reaction TaCl5(g) + 9 SiH3Cl(g) → TaSi2(s) + 7 SiH2Cl2(g) + 13/2 H2(g); r2SCAN+rVV10//rev-vdW-DF2 (remark: this method missed its lab check, putting depositions too far uphill); electronic energy of reaction -2.18 eV; reaction free energy at 200 °C with each gas at 1 bar -3.92 eV; reaction free energy at 300 °C with each gas at 1 bar -4.25 eV; reaction free energy at 400 °C with each gas at 1 bar -4.59 eV
c-silicon, substitutional palladium atom, μ_tot(q = 0) = 0 μB, μ_tot(q = -1) = 1 μB; HISS (remark: the spin is unsure; this method missed its lab check); ε(0/1−) − E_v 1.04 eV; E_c − ε(0/1−) 0.39 eV; vs lab value: Si (Fd-3m): defect level above the valence band = 0.34 eV (for Pd, acceptor, deep level), defect level below the conduction band = 0.22 eV (single crystal, for Pd, acceptor)
PO* → O* + P* on Ir(111); rev-vdW-DF2; transition-state O–P bond length for the bond being broken 2.08 angstrom; magnitude of the imaginary vibrational wavenumber at the saddle point, slab kept rigid 241 1/cm; q_ads(TS), net Bader charge -0.33 e; E_ZPE(TS) − E_ZPE(IS) -0.05 eV
(101) surface of α-cristobalite SiO₂ with 4.9 NH₂ groups per nm², band of the Si-N stretch of NH2 bonded to Si (mixed with the motion of the slab's own bonds; one mode per cell) at the reacting site after the step N-H* + Hf(NEtMe)4 → N-Hf(NEtMe)3* + HNEtMe, computational cell 1.6 nm² in area; rev-vdW-DF2 (remark: one of several forms of this termination; the product may have lower forms); bond length averaged over the stretching bonds 1.695 angstrom
clean Ru(0001) surface, Si atom (bonded to H and 3 Cl) of intact adsorbed SiHCl3, adsorbed at a surface density of 0.99 × 10¹⁴ per cm²; RPBE ΔSCF on r2SCAN+rVV10 geometries (remark: not checked against measurements; at best metastable, as a reacted form is lower); E_B(Si 2p3/2) + φ(adsorbate-free surface) − E_B(Si 2p3/2 of gaseous SiHCl₃, site bonded to H and 3 Cl) -1.67 eV
amorphous In-Ga-Zn oxide (In:Ga:Zn = 1:2:1), O atom (neighbours Ga at 1.85 Å (which has 4 O), Zn at 1.90 Å (4 O), Zn at 1.97 Å (5 O)), defect-free, quenched sample 3, 1 eV broadening, energy scale calibrated to ZnO's measured peak; LAK with a full core hole on r2SCAN geometries (remark: such values missed their lab check; a learned potential made the glass); photon energy at which the O K-edge absorption cross section first reaches 0.25 Mb 532.01 eV; O K-edge XAS centroid (528–548 eV) 538.46 eV; photon energy of the 1st of 2 absorption maxima at the oxygen K edge 534.4 eV; photon energy of O K-edge absorption peak 2 of 2 539.9 eV
gaseous Ru(NH2)2, name: diamidoruthenium; CCSD(T)//ωB97X-D3(BJ) (remark: not checked against measurements; a structure keeps a stray imaginary mode); vertical electron detachment energy of the anion 1.29 eV
monoclinic HfO2 in P21/c, Ti on Hf's site next to a vacancy of O, charge -2, spin 1, on the O site with 4 Hf at a mean 2.20 Å, about C1 symmetry, nucleus: Hf with 6 O at 2.05 to 2.26 Å, 3.25 Å from the atom with the most spin; r2SCAN on HSE06 geometries (remark: hardly checked against measurements for such a metal; the isotropic part lacks core polarization); ¹⁷⁷Hf isotropic hyperfine parameter a_iso -10.4 MHz; ¹⁷⁷Hf anisotropic hyperfine parameter b (A∥ = a + 2b) 0.99 MHz
bare C54-phase TiSi₂(001), tricarbonyl(trimethylenemethane)ruthenium adsorbed on a full inhibitor layer of acetylacetone (enol) (bound by Hacac → C5H7O2* + H*; 2.6 per nm²), less one molecule per cell,, cell footprint 1.57 nm², gas pressure set to 10 Pa; transition-state theory on optB88-vdW//r2SCAN+rVV10 (remark: not checked against measurements; the slab has a lower form; with estimated vibrations); lg θ_eq for molecular adsorption at 250 °C, with no reactions considered -0.3
bare Ag(111) surface, ordered monolayer of the thiol C11H24S (R-SH → RS* + ½ H2, R = undecyl), molecular coverage 3.97 nm⁻², 2 per periodic cell; rev-vdW-DF2 (remark: this kind of calculation missed its lab check; without the metal adatoms that real thiolates bind; such tilts were far too large); average tilt of the tails away from the perpendicular to the surface 48 degrees
[Bi(H₂PO₄)(OH)(H₂O)₄]+ in water, pentagonal pyramidal, singlet, ligand bound by 1 phosphoryl O, protonated at phosphoryl O ×2; ligand, in any protonation state: phosphate; B3LYP-D4/C-PCM with no outer waters; highest normal-mode frequency (harmonic) 3824 1/cm
a-InGaZnO₄, Ga atom (bonded to 4 O; 2.67 Å from the defect) at an O vacancy holding one H (charge -1; as H on metal; the missing O was bonded to 1 In, 1 Ga and 1 Zn; nearest metals In at 1.9 Å, Ga at 2.1 Å, Zn at 2.1 Å, Ga at 2.8 Å and Ga at 3.2 Å); r2SCAN meta-GGA (remark: not checked against measurements; a learned potential made the glass; it may ionize in a larger cell; metals trap two of the electrons, and in HSE06 such forms are almost never as stable as charge +1; without the cell's charged background, about 0.2 eV higher per unit of positive charge; with the core hole its sign may differ); initial-state contribution to the Ga 1s binding energy shift from the average over Ga atoms in the defect-free film -0.22 eV; initial-state Ga 1s core-level binding energy shift relative to the same atom in the defect-free structure -0.27 eV